First-principles data

- an O vacancy in a stack of orthorhombic Hf0.5Zr0.5O2 between TiN(111) electrodes, 4.4 Å from the electrode's outer plane at interface 1, in the orthorhombic Hf0.5Zr0.5O2, at a site bonded to 2 Hf + 1 Zr, 6.3×10¹³ per cm²: r2SCAN (remark: one site in one model; another form of the defect shifts it differently; the oxide holds a little charge at the Fermi level; only its sign was checked against measurements) ΔΦB,n (> 0 when the effective work function increases) 0.14 eV
- interstitial N in a stack of monoclinic HfO2(010) between TiN(001) electrodes, 2.1 Å from the electrode's outer plane at interface 1, 9.4×10¹³ per cm²: HSE06 (remark: one site in one model; the defect moves or rebonds away from this site; includes a wider rearrangement of the stack; only its sign was checked against measurements) ΔΦB,n (> 0 when the effective work function increases) 0.58 eV